Simulation summary

At the GGA-PBEsol level, tetragonal Ti2Ni2AlBi (space group #122) shows a shear modulus (Hill average) of 71.10 GPa, a Young's modulus (Hill average) of 180.3 GPa, an elastic constant C11 of 231.1 GPa, an elastic constant C12 of 81.75 GPa and an elastic constant C13 of 78.18 GPa.
According to MACE-MPA-0 (machine-learned potential), a Mo atom occupying a Ta lattice site (MoTa) (site 1 of 3) in monoclinic Ta5In (space group #12) (substitution level 1/20) has a substitution energy of -0.1 eV.
According to r²SCAN, orthorhombic CaNiGa4(001) (space group #51) (13.6 Å thick layer) has a density of states within about 0.2 eV of the Fermi level of 0.281 states/eV per atom.
According to HSE, trigonal GaPbIO6(11-20) (space group #149) (5.2 Å thick layer) has an electron affinity of 3.6 eV.
According to PET-OMAD-S (machine-learned potential), a Lu atom occupying an Y lattice site (LuY) in tetragonal YCo2Ga2 (space group #139) (substitution level 1/5) has a substitution energy of 0.5 eV.
At the OFR2 level, a neutral Pd vacancy in kotulskite (PdTe) (space group P63/mmc) (32-atom cell) shows a density of states within about 0.4 eV of the Fermi level of 0.546 states/eV per atom.
According to MS1, a 2D sheet of monoclinic C3N2H4I (space group #12) (2 monolayers) has a mean electron effective mass of 5.62 m_e.
According to r²SCAN, tetragonal CsGdTe4(100) (space group #125) (13.5 Å thick layer) has a calculated band gap of 1.1 eV.